scalar-relativistic CCSD(T) run on isolated Sr⁰–Pb⁰ atom pair, lowest-energy state found, zero impact parameter, as a function of c.m. collision energy (remark: not checked against measurements; lacks spin-orbit coupling, which matters here) finished: closest-approach distance at 1 eV = 2.475 Å, closest-approach distance at 3 eV = 2.271 Å, closest-approach distance at 10 eV = 1.924 Å, closest-approach distance at 30 eV = 1.602 Å, closest-approach distance at 100 eV = 1.264 Å
HSE06-D3//r2SCAN+rVV10 run on HBr adsorbed on β-Si3N4(0001) with 6.0 NH2 and 6.0 NH per nm², coverage 0.67 per nm², reacted: split into Br (unbound) and H (on N), 1 Br-H bond opened (remark: not checked against measurements; other products may be lower) finished: reactive adsorption energy E_ads vs. gas-phase adsorbate (more negative = stronger binding) = -1.31 eV